crystal & symmetry & case & theory & result \\
\hline
Ga4NAs3 & Cm & +1.5% shear strain between [010] and [100] & DFT-r2SCAN & theoretical band gap 0.00 eV \\
trigonal Al$_{6}$As$_{8}$BSc & P3m1, No. 156 & - & SevenNet-l3i5 (machine-learned potential) & lowest zone-centre optic mode frequency (negative when imaginary) 25.34 cm-1 \\
Zr8Co4SnSb3 & Cm & - & PET-OMat-S (machine-learned potential) & G$_{H}$ 54.47 GPa; Hill-averaged Young's modulus 140.7 GPa; VRH Poisson's ratio 0.291; longitudinal acoustic velocity (polycrystalline average) 4.950 km/s; transverse acoustic velocity v$_{T}$ in polycrystalline form 2.687 km/s; elastic Debye temperature θ$_{D}$ 329.2 K \\
CrFCl2 & Immm & - & DD-r²SCANH & magnetization M 0.75 μB/atom \\